Simulation summary

H-terminated diamond(111) (one H per surface C atom), band of the antisymmetric deformation of CH3 bonded to N (mixed with the umbrella of CH3 bonded to N; 12 modes per cell) at the reacting site after the step C-H* + Hf(NMe2)4 → C-Hf(NMe2)3* + HNMe2, A$_{cell}$ = 0.9 nm² by r2SCAN+rVV10 (remark: the product may have lower forms) -> harmonic wavenumber (intensity-weighted mean) 1473 cm-1, harmonic wavenumber with D in place of H 1061 cm-1
non-crystalline Zr$_2$Al$_2$O$_7$, reaction Zr-O + NH3 → Zr-NH2 + H-O of one molecule with one Zr-O bond, one representative scissile bond (2.02 Å), attacked Zr centre bound to 7 O, leaving-group O bound to 1 Al and 2 Zr at 106° and 121° to the scissile bond by r2SCAN on r2SCAN+rVV10 geometries (remark: the same calculation in r2SCAN+rVV10 missed its lab check on reaction energies; a learned potential made the glass; other bonds change too; the search is unsure in glasses with a metal; the attacked bond doesn't fully break; includes a lasting rearrangement of the glass) -> reaction energy (from the free gas and the empty glass, negative if favourable) 2.39 eV